r2SCAN meta-GGA predicts that Zr2TeSe in P4mm, No. 99 has a Zr 4d orbital occupancy per atom of 3.2, a normalized first moment of the occupied Zr 4d projected density of states about EF of -2.74 eV, a Te 5s orbital occupancy per atom of 1.7, a normalized first moment of the occupied Te 5s projected density of states about EF of -12.44 eV, a Te 5p orbital occupancy per atom of 4.3 and a normalized first moment of the occupied Te 5p projected density of states about EF of -4.13 eV.

r2SCAN meta-GGA predicts that Ba2Pt7Ga12 in P-6, No. 174 has a Ba 5p orbital occupancy per atom of 5.9, a normalized first moment of the occupied Ba 5p projected density of states about EF of -13.26 eV, a Pt 5d orbital occupancy per atom of 9.0, a normalized first moment of the occupied Pt 5d projected density of states about EF of -3.76 eV, a Ga 4s orbital occupancy per atom of 1.2 and a normalized first moment of the occupied Ga 4s projected density of states about EF of -6.65 eV.

r2SCAN+rVV10 gives Ga(NH3)F3 in Aem2 a H 1s orbital occupancy per atom of 0.4, an occupied H 1s band center relative to the valence band maximum of -4.61 eV, a F 2p orbital occupancy per atom of 5.6 and an occupied F 2p band center relative to the valence band maximum of -1.62 eV.

r2SCAN+U predicts that CoCrGeO6 in P42nm, No. 102 has a Ge 4p orbital occupancy per atom of 0.9, a normalized first moment of the occupied Ge 4p projected density of states about EF of -5.57 eV, an O 2p orbital occupancy per atom of 4.9 and a normalized first moment of the occupied O 2p projected density of states about EF of -3.64 eV.

r2SCAN+U predicts that CaFeSn(PO4)3 in R3c, No. 161 has a Fe 3d orbital occupancy per atom of 5.6, an occupied Fe 3d band center relative to the valence band maximum of -5.73 eV, a Sn 5s orbital occupancy per atom of 0.6, an occupied Sn 5s band center relative to the valence band maximum of -8.61 eV, a Sn 5p orbital occupancy per atom of 0.9 and an occupied Sn 5p band center relative to the valence band maximum of -6.01 eV.

r2SCAN meta-GGA gives MgPd4P2 in Cmmm a Pd 4d orbital occupancy per atom of 9.3, a normalized first moment of the occupied Pd 4d projected density of states about EF of -3.50 eV, a P 3p orbital occupancy per atom of 3.6 and a normalized first moment of the occupied P 3p projected density of states about EF of -5.36 eV.

r2SCAN meta-GGA gives MgPdInSn in P3m1 a Pd 4d orbital occupancy per atom of 9.4, a normalized first moment of the occupied Pd 4d projected density of states about EF of -3.55 eV, an In 5s orbital occupancy per atom of 1.3, a normalized first moment of the occupied In 5s projected density of states about EF of -5.47 eV, an In 5p orbital occupancy per atom of 2.2 and a normalized first moment of the occupied In 5p projected density of states about EF of -2.77 eV.

r2SCAN+rVV10 predicts that C12H12F6N4Si in P-1, No. 2 has a H 1s orbital occupancy per atom of 0.6, an occupied H 1s band center relative to the valence band maximum of -6.53 eV, a F 2p orbital occupancy per atom of 5.7 and an occupied F 2p band center relative to the valence band maximum of -3.27 eV.

r2SCAN meta-GGA predicts that Ba7Au2In2 in Cmmm, No. 65 has a Ba 5p orbital occupancy per atom of 6.0, a normalized first moment of the occupied Ba 5p projected density of states about EF of -14.53 eV, an Au 5d orbital occupancy per atom of 9.8, a normalized first moment of the occupied Au 5d projected density of states about EF of -4.87 eV, an In 5s orbital occupancy per atom of 1.6 and a normalized first moment of the occupied In 5s projected density of states about EF of -5.01 eV.

r2SCAN meta-GGA gives Hf2Pd2Cu2InGa in P-4m2, No. 115 an In 5s orbital occupancy per atom of 1.1, a normalized first moment of the occupied In 5s projected density of states about EF of -6.67 eV, an In 5p orbital occupancy per atom of 2.6, a normalized first moment of the occupied In 5p projected density of states about EF of -3.22 eV, a Ga 4s orbital occupancy per atom of 1.1 and a normalized first moment of the occupied Ga 4s projected density of states about EF of -7.17 eV.

r2SCAN meta-GGA gives VFe4Al3 in P4/mmm, No. 123 a V 3d orbital occupancy per atom of 3.9, a normalized first moment of the occupied V 3d projected density of states about EF of -2.77 eV, a Fe 3d orbital occupancy per atom of 7.0, a normalized first moment of the occupied Fe 3d projected density of states about EF of -2.18 eV, an Al 3p orbital occupancy per atom of 2.4 and a normalized first moment of the occupied Al 3p projected density of states about EF of -4.06 eV.

r2SCAN+rVV10 predicts that RbKIn2I4 in P2/m, No. 10 has an In 5p orbital occupancy per atom of 0.9, an I 5p orbital occupancy per atom of 5.5 and an occupied I 5p band center relative to the valence band maximum of -1.79 eV.

r2SCAN meta-GGA gives Ba2ZnIn2 in C2/m, No. 12 an In 5p orbital occupancy per atom of 3.0 and a normalized first moment of the occupied In 5p projected density of states about EF of -1.42 eV.

r2SCAN+rVV10 predicts that C10H18O4Pb in P-1, No. 2 has a C 2p orbital occupancy per atom of 2.9, an occupied C 2p band center relative to the valence band maximum of -4.40 eV, an O 2p orbital occupancy per atom of 4.7 and an occupied O 2p band center relative to the valence band maximum of -3.05 eV.

r2SCAN+U predicts that RaCr(PO4)2 in C2/m, No. 12 has a Cr 3d orbital occupancy per atom of 3.9, an occupied Cr 3d band center relative to the valence band maximum of -3.30 eV, a P 3p orbital occupancy per atom of 1.0, an occupied P 3p band center relative to the valence band maximum of -5.36 eV, an O 2p orbital occupancy per atom of 5.0 and an occupied O 2p band center relative to the valence band maximum of -3.19 eV.

r2SCAN meta-GGA gives K2LiNpS4 in P2/m a K 3p orbital occupancy per atom of 6.0, an occupied K 3p band center relative to the valence band maximum of -13.40 eV, a Np 6d orbital occupancy per atom of 2.5, a Np 5f orbital occupancy per atom of 3.9, an occupied Np 5f band center relative to the valence band maximum of -1.12 eV and a S 3p orbital occupancy per atom of 4.7.

r2SCAN meta-GGA gives NH4CsCl2 in I41/amd, No. 141 a Cl 3p orbital occupancy per atom of 5.8 and an occupied Cl 3p band center relative to the valence band maximum of -0.40 eV.

r2SCAN+rVV10 gives Ba2InPbP in P21/m, No. 11 a Ba 5p orbital occupancy per atom of 6.0, a normalized first moment of the occupied Ba 5p projected density of states about EF of -13.83 eV, an In 5s orbital occupancy per atom of 1.2, a normalized first moment of the occupied In 5s projected density of states about EF of -5.88 eV, an In 5p orbital occupancy per atom of 2.1 and a Pb 6s orbital occupancy per atom of 1.6.

r2SCAN meta-GGA gives NbV5Fe6 in Cmmm a Nb 4d orbital occupancy per atom of 4.5, a normalized first moment of the occupied Nb 4d projected density of states about EF of -2.73 eV, a V 3d orbital occupancy per atom of 3.9, a normalized first moment of the occupied V 3d projected density of states about EF of -2.32 eV, a Fe 3d orbital occupancy per atom of 6.7 and a normalized first moment of the occupied Fe 3d projected density of states about EF of -2.95 eV.

r2SCAN meta-GGA predicts that 1:2 ordered perovskite Ca3MgNb2O9 has a Nb 4d orbital occupancy per atom of 2.6, an occupied Nb 4d band center relative to the valence band maximum of -3.16 eV, an O 2p orbital occupancy per atom of 5.1 and an occupied O 2p band center relative to the valence band maximum of -1.61 eV.

r2SCAN meta-GGA gives Y3PdPt2 in Cmmm, No. 65 an Y 4d orbital occupancy per atom of 2.0, a normalized first moment of the occupied Y 4d projected density of states about EF of -2.89 eV, a Pd 4d orbital occupancy per atom of 9.3, a normalized first moment of the occupied Pd 4d projected density of states about EF of -3.35 eV, a Pt 5d orbital occupancy per atom of 9.0 and a normalized first moment of the occupied Pt 5d projected density of states about EF of -3.55 eV.

r2SCAN+rVV10 gives C13H17NO3SSe2 in P-1, No. 2 a C 2p orbital occupancy per atom of 2.9, an occupied C 2p band center relative to the valence band maximum of -5.73 eV, a H 1s orbital occupancy per atom of 0.7, an occupied H 1s band center relative to the valence band maximum of -6.36 eV, an O 2p orbital occupancy per atom of 4.8 and an occupied O 2p band center relative to the valence band maximum of -4.80 eV.

r2SCAN+U gives Ca2PuO4 in Pbam a Pu 6d orbital occupancy per atom of 1.5, an occupied Pu 6d band center relative to the valence band maximum of -3.59 eV, a Pu 5f orbital occupancy per atom of 4.8, an occupied Pu 5f band center relative to the valence band maximum of -1.14 eV, an O 2p orbital occupancy per atom of 5.0 and an occupied O 2p band center relative to the valence band maximum of -2.78 eV.

r2SCAN meta-GGA predicts that NbCoAl in P-62m, No. 189 has a Nb 4d orbital occupancy per atom of 4.4, a normalized first moment of the occupied Nb 4d projected density of states about EF of -2.67 eV, a Co 3d orbital occupancy per atom of 7.8, a normalized first moment of the occupied Co 3d projected density of states about EF of -2.32 eV, an Al 3p orbital occupancy per atom of 2.3 and a normalized first moment of the occupied Al 3p projected density of states about EF of -3.41 eV.

r2SCAN+rVV10 predicts that C12H16FeN6O2S2 in P-1, No. 2 has a Fe 3d orbital occupancy per atom of 6.5, an occupied Fe 3d band center relative to the valence band maximum of -1.04 eV, a C 2p orbital occupancy per atom of 2.5, an occupied C 2p band center relative to the valence band maximum of -5.95 eV, an O 2p orbital occupancy per atom of 5.0 and an occupied O 2p band center relative to the valence band maximum of -6.23 eV.

r2SCAN meta-GGA gives BiAlSbO6 in P-31c a Bi 6s orbital occupancy per atom of 1.5, a normalized first moment of the occupied Bi 6s projected density of states about EF of -8.83 eV, a Bi 6p orbital occupancy per atom of 1.2, a normalized first moment of the occupied Bi 6p projected density of states about EF of -4.76 eV, an Al 3p orbital occupancy per atom of 0.6 and a normalized first moment of the occupied Al 3p projected density of states about EF of -4.39 eV.

r2SCAN+rVV10 predicts that Ag5Cl8 in C2/m, No. 12 has an Ag 4d orbital occupancy per atom of 9.7, a normalized first moment of the occupied Ag 4d projected density of states about EF of -2.98 eV, a Cl 3p orbital occupancy per atom of 5.5 and a normalized first moment of the occupied Cl 3p projected density of states about EF of -2.89 eV.

r2SCAN+rVV10 predicts that ReCl2F6 in Pc, No. 7 has a Re 5d orbital occupancy per atom of 3.7, an occupied Re 5d band center relative to the valence band maximum of -6.89 eV, a Cl 3p orbital occupancy per atom of 4.8, an occupied Cl 3p band center relative to the valence band maximum of -2.61 eV, a F 2p orbital occupancy per atom of 5.4 and an occupied F 2p band center relative to the valence band maximum of -5.29 eV.

r2SCAN meta-GGA gives Ti5GaTe2 in I4/mcm a Ti 3d orbital occupancy per atom of 3.1, a normalized first moment of the occupied Ti 3d projected density of states about EF of -1.54 eV, a Ga 4s orbital occupancy per atom of 1.1, a normalized first moment of the occupied Ga 4s projected density of states about EF of -7.12 eV, a Ga 4p orbital occupancy per atom of 2.7 and a normalized first moment of the occupied Ga 4p projected density of states about EF of -2.95 eV.

r2SCAN meta-GGA gives Y2SiS5 in P21/c, No. 14 an Y 4d orbital occupancy per atom of 1.7, a Si 3p orbital occupancy per atom of 2.2, a S 3p orbital occupancy per atom of 4.7 and an occupied S 3p band center relative to the valence band maximum of -2.26 eV.

r2SCAN meta-GGA predicts that EuAuIn4 in Cmcm, No. 63 has an In 5s orbital occupancy per atom of 1.1, a normalized first moment of the occupied In 5s projected density of states about EF of -5.58 eV, an In 5p orbital occupancy per atom of 2.0 and a normalized first moment of the occupied In 5p projected density of states about EF of -3.29 eV.

r2SCAN meta-GGA gives LaRu2Sn2B in P4/mmm, No. 123 a La 5d orbital occupancy per atom of 2.3, a normalized first moment of the occupied La 5d projected density of states about EF of -2.71 eV, a La 4f orbital occupancy per atom of 0.2, a normalized first moment of the occupied La 4f projected density of states about EF of -1.96 eV, a Ru 4d orbital occupancy per atom of 7.4 and a normalized first moment of the occupied Ru 4d projected density of states about EF of -2.95 eV.